Calculated properties

[r2SCAN] monoclinic V4Cu3Se8 (Cm): ρλ product along the least favorable axis = 280 ×10⁻¹⁶ Ω m², transport spin polarisation = -4 %
[r2SCAN] orthorhombic Ga2La2Si (Cmcm): gallium 4p occupation number per atom = 2.2, occupied Ga 4p band centre relative to E_F = -2.54 eV, silicon 3p occupation number per atom = 2.9, occupied Si 3p band centre relative to E_F = -2.26 eV
[r2SCAN] monoclinic FeCrSb4 (P2/m), 121Sb Mössbauer spectroscopy: average isomer shift relative to InSb = -0.49 mm/s
[r2SCAN] tetragonal Pt2Ti2Mg (P4/mbm): spectral width of the indefinite-permittivity range = 0.00 eV, avg. Im ε_inter for λ from 800 to 2500 nm = 42
[r2SCAN] TiRh2Cu (P4/mmm): unscreened Drude plasma energy = 4.10 eV, smallest eigenvalue of the unscreened plasma frequency tensor = 3.36 eV, lowest plasmon energy = 9.68 eV, solar absorptance at zero transmittance = 38 %, visible transmittance T_vis at a film thickness of 10 nm = 8 %, spectral width of the indefinite-permittivity range = 0.00 eV
[r2SCAN] monoclinic PtNiZr2 (P2_1/m): unscreened Drude plasma energy = 3.52 eV, smallest eigenvalue of the unscreened plasma frequency tensor = 3.21 eV, lowest plasmon energy = 14.72 eV, solar absorptance at zero transmittance = 42 %, visible transmittance T_vis at a film thickness of 10 nm = 24 %, spectral width of the indefinite-permittivity range = 0.00 eV
[r2SCAN] rhombohedral Co7Th2: density of states at the Fermi level with spin-orbit coupling = 1.03 per eV per atom
[r2SCAN+U] monoclinic FePbAg2F8 (P2/m): electron effective mass m_n* (density of states) = 4.7 m_e, electron effective density of states (Nc) at 300 K = 2.6e+20 per cm³, splitting between the lowest CB and the next like-spin CB = 3.35 eV, energy of the opposite-spin conduction band minimum above the CBM = 2.15 eV, hole eff. mass = 6.6 m_e, effective hole mass for density of states calculations = 5.1 m_e